| Crystal | Space group | System | Functional | Remark | Result |
|---|---|---|---|---|---|
| LuWO4 | P2/c | - | HSEsol | doubtful: the run may have ended in a false, metastable or unconverged electronic or spin state | electronic density of states near the Fermi level (within about 0.4 eV) 0.218 states/eV per atom |
| Y2SnGe | Pm | - | HSE06 | - | electronic density of states near the Fermi level (within about 0.4 eV) 0.415 states/eV per atom; formation energy referenced to the Cmcm phases of YSn and YGe 27.95 meV per atom |
| ordered Sr5Mg0.5Cd0.5 | I4/mmm | - | PBEsol+U+SOC | - | electronic density of states near the Fermi level (within about 0.4 eV) 1.236 states/eV per atom |
| RuNi3Si8 | Pm-3m | +2.4% biaxial strain in the (001) plane | PBEsol | - | electronic density of states near the Fermi level (within about 0.4 eV) 0.251 states/eV per atom; average of the two in-plane principal stresses (tension taken as positive) 3.846 GPa |
| ordered PdAl1.75In0.25 | P-43m | - | TM | - | electronic density of states near the Fermi level (within about 0.4 eV) 0.405 states/eV per atom; formation energy referenced to the Fm-3m phases of PdAl2 and PdIn2 22.00 meV per atom |
| RuPtAl2 | P4/mmm | - | optB88-vdW | - | electronic density of states near the Fermi level (within about 0.4 eV) 0.208 states/eV per atom |
| Sc2ZrZnC | P4/mmm | - | PBEsol | - | electronic density of states near the Fermi level (within about 0.4 eV) 0.829 states/eV per atom; Γ-point frequency of the computational cell's topmost phonon branch 561.1 cm^-1 |
| Sc4Ti4SiGe3 | I4mm | - | r²SCAN | - | electronic density of states near the Fermi level (within about 0.4 eV) 0.782 states/eV per atom; Γ-point frequency of the computational cell's topmost phonon branch 324.5 cm^-1; formation energy referenced to the P4/nmm phases of ScTiSi and ScTiGe -0.113 meV per atom |
| La2Lu4CuAg | I4mm | - | optPBE-vdW | - | electronic density of states near the Fermi level (within about 0.4 eV) 1.341 states/eV per atom; formation energy referenced to the P4mm phases of LaLu2Cu and LaLu2Ag 9.633 meV per atom |
| IrRhPt10 | C2/m | +3% biaxial strain parallel to (001) | r²SCAN | - | electronic density of states near the Fermi level (within about 0.4 eV) 1.481 states/eV per atom; average of the two in-plane principal stresses (tension taken as positive) 6.585 GPa |
| Mo2RuIr5Al4 | I4/mmm | +1.6% uniaxial strain along [100] | r²SCAN | - | electronic density of states near the Fermi level (within about 0.4 eV) 0.284 states/eV per atom; E_strain 4.106 meV per atom; longitudinal stress in uniaxial tension (+) or compression (−) 5.873 GPa |
| GaB2N2As | P3m1 | - | HSE06 | - | electronic density of states near the Fermi level (within about 0.4 eV) 0.113 states/eV per atom |
| Zr2TaRu6Zn3 | Cmmm | - | rev-vdW-DF2 | - | electronic density of states near the Fermi level (within about 0.4 eV) 0.831 states/eV per atom |
| SrMgScPt2 | F222 | - | LAK | - | electronic density of states near the Fermi level (within about 0.4 eV) 0.484 states/eV per atom |
| Pt5S3Se5Te2 | P3m1 | -2% biaxial strain parallel to (0001) | r²SCAN-L | - | electronic density of states near the Fermi level (within about 0.4 eV) 0.226 states/eV per atom |
| PdPt2Cu | P4/mmm | - | optPBE-vdW | doubtful | electronic density of states near the Fermi level (within about 0.4 eV) 0.988 states/eV per atom; formation energy referenced to the Pm-3m phases of Pd3Cu and Pt3Cu -1.583 meV per atom |
| Ba3Mg3Pd3ZnCd2 | Cm | - | PBEsol | - | electronic density of states near the Fermi level (within about 0.4 eV) 0.552 states/eV per atom; Hill-averaged shear modulus GH 16.50 GPa; E_Hill 43.25 GPa; Γ-point frequency of the computational cell's topmost phonon branch 280.7 cm^-1; formation energy referenced to the R3m phases of BaMgPdZn and BaMgPdCd 1.259 meV per atom; Hill-averaged Poisson ratio 0.310 |
| Ag3Au3O4 | R-3m | - | HSE06 | - | electronic density of states near the Fermi level (within about 0.4 eV) 0.398 states/eV per atom; Γ-point frequency of the computational cell's topmost phonon branch 630.8 cm^-1; formation energy referenced to the R-3m phases of Au3O2 and Ag3O2 -1.640 meV per atom |
| La2CuZnN | P4/mmm | - | AM05 | - | electronic density of states near the Fermi level (within about 0.4 eV) 0.620 states/eV per atom |
| RuRh2In3 | P4/mmm | - | PBEsol | - | electronic density of states near the Fermi level (within about 0.4 eV) 0.451 states/eV per atom; Γ-point frequency of the computational cell's topmost phonon branch 220.5 cm^-1 |
| Co2InGe2 | C2/m | - | LDA | - | electronic density of states near the Fermi level (within about 0.4 eV) 0.467 states/eV per atom |
| D022 NbAl3 | - | - | PBEsol | - | electronic density of states near the Fermi level (within about 0.4 eV) 0.179 states/eV per atom; Γ-point frequency of the computational cell's topmost phonon branch 380.6 cm^-1 |
| Pd5Al7 | I4mm | - | HSE06 | - | electronic density of states near the Fermi level (within about 0.4 eV) 0.269 states/eV per atom |
| AgMnCdAlO4 | I-4 | - | PBEsol+SOC | - | electronic density of states near the Fermi level (within about 0.4 eV) 0.351 states/eV per atom; max. atomic spin moment ms 4.289 μ_B; max. abs. orbital moment on a single atom 0.007 μ_B |
| Ba3Mn2S6 | I4/mmm | - | HSE06 | - | electronic density of states near the Fermi level (within about 0.4 eV) 0.261 states/eV per atom; DOS spin polarization near EF 64.67 %; max. atomic spin moment ms 4.091 μ_B |
| KRb3H4Po4 | Imm2 | - | PBEsol | - | electronic density of states near the Fermi level (within about 0.4 eV) 0.419 states/eV per atom |
| Mn6SSe2Te3 | Pm | on the lattice of Mg6SSe2Te3 | AM05 | - | electronic density of states near the Fermi level (within about 0.4 eV) 0.544 states/eV per atom; DOS spin polarization near EF -76.37 %; max. atomic spin moment ms 4.384 μ_B |
| Pd2Ni4Zn5Cd | I4/mmm | - | r²SCAN+rVV10 | - | electronic density of states near the Fermi level (within about 0.4 eV) 0.352 states/eV per atom; formation energy referenced to the P4/mmm phases of PdNi2Zn3 and PdNi2Cd3 24.76 meV per atom |
| Re9CN2 | P-62m | - | HSE06 | - | electronic density of states near the Fermi level (within about 0.4 eV) 0.359 states/eV per atom; Γ-point frequency of the computational cell's topmost phonon branch 678.1 cm^-1; formation energy referenced to the P-6m2 phases of Re3N and Re3C -4.550 meV per atom |
| PbSi7C2Ge6 | Imm2 | - | WC | - | electronic density of states near the Fermi level (within about 0.4 eV) 0.226 states/eV per atom |
| Pt2PdB | Imma | - | HSE12s | - | electronic density of states near the Fermi level (within about 0.4 eV) 0.336 states/eV per atom |
| NbV2Al | I4/mmm | - | TM | - | electronic density of states near the Fermi level (within about 0.4 eV) 0.847 states/eV per atom; formation energy referenced to the P4/mmm phases of V3Al and Nb3Al 51.28 meV per atom |